{"compound": "distrontium diphosphate (1 1 0)", "space_group": "C2/m", "system": "11.4 Å film", "method": "r2SCAN", "surface energy γ [J m-2]": 0.51}
{"compound": "MgRhIn2 (0 0 1)", "space_group": "Cmcm", "system": "12.6 Å film", "method": "r2SCAN", "surface energy γ [J m-2]": 1.03}
{"compound": "Ca4InSb (1 0 1)", "space_group": "P4/mmm", "system": "8.6 Å film", "method": "r2SCAN+SOC", "remark": "doubtful: it includes the strain energy of another functional's geometry", "surface energy γ [J m-2]": 0.48}
{"compound": "CsPdBr3 (1 1 0)", "space_group": "C2/c", "system": "12.7 Å film", "method": "LDA", "remark": "doubtful: it includes the strain energy of another functional's geometry", "surface energy γ [J m-2]": 0.19}
{"compound": "FeTi2Si2", "space_group": "C2/m", "system": "(010) surface, 7.5 Å film", "method": "r2SCAN+rVV10", "remark": "doubtful: it includes the strain energy of another functional's geometry", "surface energy γ [J m-2]": 2.63}
{"compound": "Hg3STe2 (0 1 0)", "space_group": "Cmc21", "system": "7.7 Å film", "method": "PBEsol", "surface energy γ [J m-2]": 0.15}
{"compound": "ScPd2Ga", "space_group": "P63/mmc", "system": "(10-10) surface, 11.1 Å film", "method": "mBEEF", "remark": "doubtful: it includes the strain energy of another functional's geometry", "surface energy γ [J m-2]": 1.65}
{"compound": "NiGe4 (1 0 1)", "space_group": "P4/nbm", "system": "7.6 Å film", "method": "vdW-DF-C09", "remark": "doubtful: it includes the strain energy of another functional's geometry", "surface energy γ [J m-2]": 0.87}
{"compound": "NbRhAu (1 1 0)", "space_group": "I4mm", "system": "11.9 Å film", "method": "PET-MAD-S 1.6 (machine-learned potential)", "surface energy γ [J m-2]": 1.77}
{"compound": "GdPd2Si (1 0 0)", "space_group": "Pnma", "system": "3.7 Å film", "method": "MACE-MPA-0 (machine-learned potential)", "surface energy γ [J m-2]": 1.45}
{"compound": "MoNi5 (1 0 0)", "space_group": "Cmmm", "system": "5.3 Å film", "method": "EAM (force field)", "surface energy γ [J m-2]": 1.85}
{"compound": "ScMoO2", "space_group": "R-3m", "system": "(11-20) surface, 7.6 Å film", "method": "HSE06", "remark": "doubtful: it includes the strain energy of another functional's geometry", "surface energy γ [J m-2]": 0.23}
{"compound": "NaCrSe2 (11-20)", "space_group": "R3m", "system": "9.3 Å film", "method": "r2SCAN+rVV10", "remark": "doubtful: it includes the strain energy of another functional's geometry", "surface energy γ [J m-2]": 0.89}
{"compound": "FrNa2SbS4", "space_group": "I-42m", "system": "(100) surface, 3.7 Å film", "method": "r2SCAN", "surface energy γ [J m-2]": 0.28}
{"compound": "lanthanum fluoroselenide (11-20)", "space_group": "P63/mmc", "system": "4.2 Å film", "method": "LDA", "remark": "doubtful: it includes the strain energy of another functional's geometry", "surface energy γ [J m-2]": 0.71}
{"compound": "Mg4Ag3Sn (11-20)", "space_group": "R-3m", "system": "11.8 Å film", "method": "r2SCAN", "surface energy γ [J m-2]": 0.73}
{"compound": "HfTi2C2N (11-20)", "space_group": "P3m1", "system": "9.3 Å film", "method": "PBEsol", "surface energy γ [J m-2]": 3.62}
{"compound": "In2GaAs2Sb (1 0 0)", "space_group": "I-4m2", "system": "6.4 Å film", "method": "vdW-DF2", "remark": "doubtful: it includes the strain energy of another functional's geometry", "surface energy γ [J m-2]": 0.41}
{"compound": "SrNi2Ge2 (1 0 1)", "space_group": "I4/mmm", "system": "3.8 Å film", "method": "HISS", "remark": "doubtful: it includes the strain energy of another functional's geometry", "surface energy γ [J m-2]": 1.00}
{"compound": "Ba2CdAsBi (1 1 0)", "space_group": "Cmc21", "system": "13.7 Å film", "method": "r2SCAN+D3(BJ)-ATM+SOC", "remark": "doubtful: it includes the strain energy of another functional's geometry", "surface energy γ [J m-2]": 0.73}
{"compound": "YRu4P2", "space_group": "P42/mnm", "system": "(001) surface, 7.5 Å film", "method": "vdW-DF2", "remark": "doubtful: it includes the strain energy of another functional's geometry", "surface energy γ [J m-2]": 1.67}
{"compound": "Rb4GaI5", "space_group": "I4", "system": "(100) surface, 11.2 Å film", "method": "PET-OMat-S (machine-learned potential)", "surface energy γ [J m-2]": 0.08}
{"compound": "CuAuO2 (10-10)", "space_group": "P63/mmc", "system": "5.2 Å film", "method": "MACE-MPA-0 (machine-learned potential)", "surface energy γ [J m-2]": 0.20}
{"compound": "Tl2MnGeCl6 (10-10)", "space_group": "R-3", "system": "8.3 Å film", "method": "PET-OMat-S (machine-learned potential)", "remark": "not the ground state", "surface energy γ [J m-2]": 0.02}